Pt3PdSi2 (Amm2) by DFT (PBEsol) → DOS within ~0.4 eV of E_F 0.189 states/eV per atom
SiO2 (I4_1/amd) by DFT (PBEsol) (remark: doubtful) → hole effective mass (harmonic mean over directions) 2.507 m_e
InGaAlAs3 (P3m1), (11-20) surface, 4.1 Å film by DFT (r2SCAN) → mean distance to the closest neighbouring atom 2.430 Å, geometric slab thickness excluding atomic radii 2.830 Å, minimum atomic pair distance r_min 2.390 Å
GeSiO4 (Pmmm), V_{Ge} (q = 0) defect (site 1 of 2), 36-atom supercell, elemental reference states by DFT (LDA) (remark: doubtful: it includes the strain energy of another functional's geometry) → formation energy E_f 10.80 eV
rock-salt PbTe (Fm-3m), (110) surface, 9.1 Å film by DFT (LDA) → electron affinity χ 4.17 eV; vs expt.: PbTe (cubic, Fm-3m): electron affinity = 4.6 eV (298 K)
AgNiAl (I4mm) by DFT (PBEsol) → DOS within ~0.4 eV of E_F 0.408 states/eV per atom
tetragonal TlInTe2 (I4/mcm) by r2SCAN+rVV10 → theoretical bandgap energy 0.89 eV; vs expt.: band gap = 0.86 eV (indirect)
Mn2AlAs (P2_1) by DFT (PBE) → a 4.712 Å, length of lattice vector b 4.729 Å, cell parameter along the c axis 4.811 Å, crystal density 6.571 g/cm³, mean distance to the closest neighbouring atom 2.398 Å, β (conventional cell) 93.13 °
theta-Al2O3 (C2/m), (100) facet, d_slab = 11.6 Å by hybrid DFT (HSE06) → theoretical bandgap energy 6.09 eV; vs expt.: bulk Al2O3 (θ, C2/m): band gap = 7.4 eV
SnSi7C8 (R3m) by SevenNet-0 (machine-learned potential) → E_f -0.07 eV/atom
K2SbNbO6 (Pmm2), V_{K} (q = 0) defect, 40-atom supercell, elemental reference states by DFT (PBEsol) → formation energy E_f 4.53 eV
NaH2As3O9 (P-1), V_{As} (q = 0) defect (site 1 of 3), 30-atom supercell, elemental reference states by DFT (PBEsol) → formation energy E_f 8.05 eV
YB6 (Pm-3m) by PBE+rVV10L → DOS within ~0.2 eV of E_F 0.118 states/eV per atom
baddeleyite-type HfO2, O_{i} (q = 0) defect, supercell of 24 atoms, under hafnium-rich conditions by r2SCAN+SOC (remark: doubtful: it includes the strain energy of another functional's geometry) → formation energy E_f 7.43 eV
Zr2TaSi9C12 (P31m) by SevenNet-l3i5 (machine-learned potential) → bulk modulus B 187 GPa
HgSbTe2 (P-6m2) by DFT (PBE) → a 5.277 Å, cell parameter along the c axis 6.236 Å, crystal density 6.378 g/cm³, mean distance to the closest neighbouring atom 3.046 Å, minimum atomic pair distance r_min 3.046 Å